Calculated properties

Within r²SCAN, Mn6CN2 in P-31m (remark: doubtful) is found to have a lowest zone-centre optic mode frequency (negative when imaginary) of 191.5 cm-1.
ordered Ba0.5Sr0.5ZrO3 in I-42m was studied in rigid-ion Morse (force field), where its lowest zone-centre optic mode frequency (negative when imaginary) equals 28.72 cm-1.
La3GaO in C2/m was studied in PBEsol, where its lowest zone-centre optic mode frequency (negative when imaginary) equals 44.71 cm-1.
Within PBEsol, PdWP2 in P63/mmc is found to have a lowest zone-centre optic mode frequency (negative when imaginary) of 73.10 cm-1.
Within PBEsol, MgCuAs in P63mc is found to have a lowest zone-centre optic mode frequency (negative when imaginary) of 99.24 cm-1.
V4Pd5 in I4/mmm was studied in MACE-MPA-0 (machine-learned potential), where its lowest zone-centre optic mode frequency (negative when imaginary) equals 59.28 cm-1.
Within PET-OMAD-S (machine-learned potential), CuIrS2 in C2/m is found to have a lowest zone-centre optic mode frequency (negative when imaginary) of 68.23 cm-1.
BeZn2STe2 in P63mc was studied in PBEsol, where its lowest zone-centre optic mode frequency (negative when imaginary) equals 29.09 cm-1.